Computed values

At the r2SCAN + one-dimensional multiphonon theory with HSE06 coupling level, the O vacancy in C-type yttrium(III) oxide (net spin 0 μB at charge +2 and 1 μB at charge +1) (remark: the host also self-traps holes; other routes probably dominate; such values missed their lab check badly, and real capture can be far faster) shows a direct multiphonon capture cross-section at 300 K (hole capture at charge +1) of 1.7e-24 cm².
According to rev-vdW-DF2, the reaction NbHCp2* → NbCp2* + H* on Si-terminated NbSi2(10-12) (remark: this method missed its lab check; the surface itself rearranges; the barrier may be far too high, as the path may not begin at the reactant's lowest pose) has an activation barrier from the adsorbed reactant of 0.90 eV.